Simulation summary

| formula | system | functional | length of the additional Co-Al bond between the two reactants [Å] | Co-Al MBO (additional reactant–reactant bond) | Hirshfeld charge of the first reactant fragment [e] |
|---|---|---|---|---|---|
| an intermediate of the gas-phase ligand exchange Co(CH2CHCH2)(CO)3 + AlH(CH3)2 → CoH(CO)3 + Al(CH2CHCH2)(CH3)2 | singlet, with both the old and the new bonds, off the path | ωB97X-V | 2.54 | 0.43 | 0.07 |